Simulation summary

compound  symmetry  case  functional  remark  theoretical band gap [eV]
TbMnSb2  P4/nmm  +2.4% biaxial strain in the (001) plane  HSE  -  0.00
PdNa₂Se₂  Cmc2₁  -  DFT-LDA  -  0.59
PdK₂S₂  Cmc2₁  -  DFT-LDA  -  1.02
InNbHfC  P3̄m1  -  r²SCAN  -  0.00
FeRb₂Se₂  Ibam  -  HSE  doubtful: the run may have ended in a false, metastable or unconverged electronic or spin state  0.83
Mn₅WHf₄  P4/mmm  -  PBEsol+DMFT  -  0.00
Al₂InN₂Sb  P3m1  -  r²SCAN  -  0.00
Zn₂HgTe₃  Imm2  -  HSE  -  1.44